First-principles data

According to r2SCAN, AcNi3Cu2 intermetallic (space group P6/mmm) has a Vzz at the Cu nucleus of -6.48 ×10²¹ V/m², a ηQ(Cu) of 0.00, a magnitude of the Cu quadrupole coupling constant of 34.5 MHz and a highest-frequency Cu NQR line of 17.2 MHz.
At the r2SCAN + SOC level, the thallium calcium cadmium chloride Tl2CaCdCl6 (space group P4mm) shows a valence-band spin splitting Δv of 0.00 meV, a conduction band spin-splitting energy of 7 meV and a conduction-band spin-splitting coefficient α of 0.21 eV Å.
At the r2SCAN+U level, the strontium europium neptunium oxide SrEu2NpO6 (space group C2/m) shows a ρλ along the worst axis of 287 ×10⁻¹⁶ Ω m².
According to r2SCAN, the calcium cobalt boride CaCo2B2 (space group I4/mmm) has a computed band gap of 0.00 eV.